Crystal	Functional	Remark	VBO (In0.25Al0.5Ga0.25N relative to In0.125Al0.75Ga0.125N) [eV]
In0.25Al0.5Ga0.25N/In0.125Al0.75Ga0.125N heterojunction, coherently strained to (0001)-oriented GaN	HSE06 + spin-orbit coupling	this method failed a lab check: barrier for holes	0.306